DFT results

Cu₃Cd₂Sn (space group P6₃/mmc) by DFT-r2SCAN -> volume per atom 16 Å3/atom
Li₄OsO₅ (space group I4/m) by DFT-r2SCAN -> G 71.5 GPa, Young's modulus 170 GPa
monoclinic Cu2SiS3 (space group Cc), no spin by DFT-r2SCAN -> G 39 GPa, Young's modulus 103 GPa
α-gallium(III) phosphate (space group P3₁21) by G0W0 from r2SCAN, before the exciton -> calculated fundamental gap from G0W0 without electron–hole interaction 8.31 eV